According to r²SCANh, Hf5O37SZr15 [P1] has a theoretical bandgap energy of 1.8 eV.